First-principles data

MS1 predicts that a neutral calcium antisite on the gold site (CaAu) (next to 12 Au) in cubic Au7Ca in Fm-3m (32-site supercell, μ_Ca at the Ca-rich limit) (remark: doubtful: it includes the strain energy of another functional's geometry) has a defect formation enthalpy ΔHf of -2.72 eV.